{"formula": "SnRu2Mg2", "sg": "P4/mbm, tetragonal", "xc": "r2SCAN", "ε_2^inter(0.5 eV)": 26, "ε_2^inter(0.75 eV)": 18, "ε_2^inter(1 eV)": 16, "ε_2^inter(1.25 eV)": 16, "ε_2^inter(1.5 eV)": 13, "ε_2^inter(2 eV)": 17}
{"formula": "Bi12Ru4Sr", "sg": "Im-3, cubic", "xc": "r²SCAN+rVV10", "ε_2^inter(0.5 eV)": 24, "ε_2^inter(0.75 eV)": 14, "ε_2^inter(1 eV)": 19, "ε_2^inter(1.25 eV)": 20, "ε_2^inter(1.5 eV)": 32, "ε_2^inter(2 eV)": 35}
{"formula": "Bi2In3Mg2", "sg": "C2/m, monoclinic", "xc": "r²SCAN+rVV10", "ε_2^inter(0.5 eV)": 66, "ε_2^inter(0.75 eV)": 78, "ε_2^inter(1 eV)": 71, "ε_2^inter(1.25 eV)": 51, "ε_2^inter(1.5 eV)": 48, "ε_2^inter(2 eV)": 35}
{"formula": "Co2Fe", "sg": "Cmmm, orthorhombic", "xc": "r2SCAN", "ε_2^inter(0.5 eV)": 43, "ε_2^inter(0.75 eV)": 23, "ε_2^inter(1 eV)": 16, "ε_2^inter(1.25 eV)": 9.9, "ε_2^inter(1.5 eV)": 10, "ε_2^inter(2 eV)": 17}